Computed values

bare (100) face of TiN, reaction SiMe3Cl → SiMe3* + Cl* (SiMe3Cl = chlorotrimethylsilane), lateral cell area: 1.16 nm²
functional: r²SCAN+rVV10
remark: this method missed its lab check on barriers; its electronic state is in doubt
energy barrier with respect to the adsorbed state: 0.87 eV
transition-state level, with the zero of energy at the separated reactants: 0.16 eV

Si(111), with one H on each top Si atom, etch step (*Si)GeHCl2 + H2O(g) → *SiH + GeHCl2(OH)(g) (H2O breaking the last Ge-Si back bond), 1.15 nm² cell
functional: HSE06-D3(BJ)//r²SCAN+rVV10
remark: r2SCAN+rVV10 missed its lab check on barriers
reaction barrier measured from the adsorbed initial state: 2.11 eV
transition-state energy minus the sum of the isolated reactant energies: 1.87 eV
transition-state energy relative to the adsorbed products: 1.64 eV

AlN(0001) with adsorbed H, reaction Al(CH3)3(g) + H* → Al(CH3)2* + CH4(g) (exchange with a surface group; the molecule's C atom bonds to the surface group's H atom, and the rest of the molecule stays on the surface) at a surface Al atom, H-covered to 0.75 monolayer, 1.00 nm² periodic surface cell
functional: RPBE//r²SCAN+rVV10
remark: not checked against measurements; other bonds change too
activation energy from the start of the reaction path: 1.96 eV
ΔE‡ measured from the infinitely separated reactants: 1.05 eV
barrier for the back reaction of the adsorbed products: 2.18 eV

amorphous Al2O3 surface with an OH density of 7.2 nm⁻², reaction SiMe2(NMe2)2 → SiMe2(NMe2)* + NMe2* (SiMe2(NMe2)2 = bis(dimethylamino)dimethylsilane), lateral cell area: 1.11 nm²
functional: rev-vdW-DF2//r²SCAN+rVV10
remark: r2SCAN+rVV10 missed its lab check on barriers; one patch of a glass that a learned potential made; other bonds change too; the saddle covers only part of the step; the slab has a lower form
energy barrier with respect to the adsorbed state: 1.74 eV
transition-state level, with the zero of energy at the separated reactants: 0.48 eV